{"compound": "SrCaGe(100) (Pnma)/Ba₂ZnAs₂(010) (Ibam) interface", "method": "r²SCAN+rVV10 with HSE06 band edges", "VBO (SrCaGe − Ba₂ZnAs₂) [eV]": 0.51, "CBO (SrCaGe − Ba₂ZnAs₂) [eV]": 0.25}
{"compound": "Pnnm RuSb2(010) on Pnma TaVO5(100)", "method": "r²SCAN+rVV10", "work of separation [J m-2]": 0.43, "shortest interfacial contact distance [angstrom]": 2.09, "interface dipole [eV]": -1.08}
{"compound": "SrO₂(001) (I4/mmm) with a Nd₂O₂S(0001) (P-3m1) overlayer", "method": "r²SCAN+rVV10", "work of separation [J m-2]": 0.87, "shortest interfacial contact distance [angstrom]": 2.53, "interface dipole [eV]": 0.39}
{"compound": "YRh₂(111) (Fd-3m) with a PrH₂(111) (Fm-3m) overlayer", "method": "r²SCAN+rVV10", "work of separation [J m-2]": 2.07, "shortest interfacial contact distance [angstrom]": 1.69, "contact potential difference [eV]": -0.58}
{"compound": "amorphous HfO₂ with a crystalline MoTaN₂ metal gate, with 2 interfacial O atoms per nm²", "method": "r²SCAN with HSE06 band edges", "remark": "a learned potential made the glass; doubtful", "φBp [eV]": 4.116}
{"compound": "BaHfN₂(001) (P4/nmm) with a TiN(100) (Fm-3m) overlayer", "method": "r²SCAN+rVV10 with HSE06 band edges", "remark": "this method failed a lab check: a barrier's change between two metals on one substrate", "φBn [eV]": -0.41, "φBp [eV]": 2.55}
{"compound": "InAs(110) (F-43m)/InGaSb₂(100) (P-4m2) [zincblende (110)] interface", "method": "r²SCAN+rVV10 with dielectric-dependent hybrid r²SCAN band edges", "remark": "not checked against measurements", "VBO (InAs − InGaSb₂) [eV]": -0.67, "CBO (InAs − InGaSb₂) [eV]": -0.44}
{"compound": "Lu₂Sn₂O₇(110) (Fd-3m)/PbS(110) (Fm-3m) interface", "method": "r²SCAN+rVV10 with HSE06 band edges", "VBO (Lu₂Sn₂O₇ − PbS) [eV]": -2.60}